DFT results

## K2PbHfSe4 (space group P2/m), neutral K vacancy (site 1 of 2), 32-atom cell, from the pure elements
PBEsol results
defect formation enthalpy ΔH_f: 2.13 eV